First-principles data

triclinic CuAuB2S4 in P1, triclinic; DFT-LDA (remark: doubtful); effective mass of electrons: 0.75 m_0
B4C2SeS in I-4; MACE-MPA-0 (machine-learned potential); mixing energy relative to B2CS and B2CSe in the I-42d structure: 7.016 meV per atom
tetragonal BaAu2GaGe in I-4m2, tetragonal; r2SCAN meta-GGA; a-axis length: 4.624 angstrom; c lattice constant: 10.84 angstrom
BaAuGa in P213; DFT (PBEsol); polycrystalline Poisson's ratio ν (Hill average): 0.362; speed of sound (longitudinal, polycrystalline): 3.005 km s⁻¹; isotropic aggregate V_S: 1.399 km s⁻¹; Debye characteristic temperature from elastic data: 155.6 K
trigonal Sr6Pt2Au in P-31m, trigonal; DFT (PBEsol); B_0: 29 GPa
L12 Ni3Si, Bi on the Si site, 1 out of 8; optB86b-vdW; ΔE_sub: 2.9 eV
RuIr3 in Pm-3m, (111) surface, 4.4 Å film; DFT (PBEsol); electron work function: 5.4 eV
rhombohedral ordered PbS0.25Se0.5Te0.25 in R3m, rhombohedral, Sb on the Pb site (next to 3 Se and 3 Te), 1 out of 16; PET-MAD-S 1.6 (machine-learned potential); ΔE_sub: 1.4 eV